{"compound": "MgScHf", "space_group": "I4mm", "method": "MS0", "formation energy [eV per atom]": 0.0}
{"compound": "In2Se", "space_group": "P6_3/mmc", "method": "PBEsol", "density of states within about 0.2 eV of the Fermi level [states/eV per atom]": 0.345}
{"compound": "Mo5Al2C2N", "space_group": "R-3m", "system": "at 5 GPa", "method": "MS2", "density of states within about 0.2 eV of the Fermi level [states/eV per atom]": 0.855}
{"compound": "Pd7PbSb2", "space_group": "Fmmm", "method": "r2SCAN+SOC", "density of states within about 0.2 eV of the Fermi level [states/eV per atom]": 0.304}
{"compound": "TaMo2Se6", "space_group": "Cm", "system": "-0.8% biaxial strain in the (001) plane", "method": "rev-vdW-DF2", "density of states within about 0.2 eV of the Fermi level [states/eV per atom]": 0.434, "energy relative to the unstrained cell [meV/atom]": 1.803, "mean in-plane stress, positive in tension [GPa]": -1.645}
{"compound": "RbMg3CdP3", "space_group": "Pmm2", "system": "on the lattice of CsMg3CdP3", "method": "mBEEF", "remark": "doubtful", "hole mass (harmonic mean over directions) [m_e]": 1.004}
{"compound": "Na2AuCoO4", "space_group": "Pm", "system": "at 4 GPa", "method": "HSE06", "theoretical band gap [eV]": 3.5}
{"compound": "Na2SiSe3", "space_group": "P2_1/c", "method": "HSE06", "density [g/cm³]": 3.224, "mean distance to the nearest neighbour [Å]": 2.481, "lattice constant a [Å]": 6.424, "lattice constant b [Å]": 7.825, "lattice constant c [Å]": 14.22, "β of the conventional cell [°]": 116.4}
{"compound": "CdSnP2", "space_group": "P-4m2", "method": "mTASK", "theoretical smallest direct gap [eV]": 0.972, "measured": "CdSnP2 (chalcopyrite, I-42d): band gap 1.17 eV (direct, lowest interband transition A)"}
{"compound": "C6H3F3", "space_group": "C2/c", "method": "HSE12", "theoretical smallest direct gap [eV]": 6.034, "hole mass (harmonic mean over directions) [m_e]": 4.633}
{"compound": "Co", "space_group": "P4_132", "system": "-2.4% biaxial strain in the (001) plane", "method": "EAM (force field)", "energy relative to the unstrained cell [meV/atom]": 9.506, "mean in-plane stress, positive in tension [GPa]": -5.606}
{"compound": "CsAlAsH", "space_group": "P3m1", "system": "+1.6% biaxial strain in the (0001) plane", "method": "PBEsol", "volume [Å³ per atom]": 25}